First-principles data

ordered In₀.₂Al₀.₈P₀.₂As₀.₈ [R3m, #160] by PBEsol+D3(BJ) => orientationally averaged effective hole mass (harmonic average) 0.248 mₑ
Sb₆GaP₄As₃ [R3m, #160], lattice parameters set to In₆GaP₄As₃ values by r2SCAN => softest optical mode frequency at q = 0 (negative if unstable) -101.4 cm⁻¹
Y4SiGe3O14 [Pm] by r2SCAN (remark: doubtful) => orientationally averaged effective hole mass (harmonic average) 4.019 mₑ
LiSbSe₂ [R3̄m, #166] by PBEsol => effective mass of electrons 0.17 mₑ
ordered Nb₂CSe₀.₅S₀.₅Te [Cm, #8], +0.5% (100) biaxial strain by rVV10 => calculated Eg 0.00 eV
Ag₄AuCu [C2/m, #12] by HSE06 => softest optical mode frequency at q = 0 (negative if unstable) 56.47 cm⁻¹
RuNbAs [F4̄3m, #216] by SCAN => calculated Eg 0.54 eV
Al₃Pt₂Ru₂Ti [P4mm, #99] by PBEsol => cell volume per atom 14.0 Å^3/atom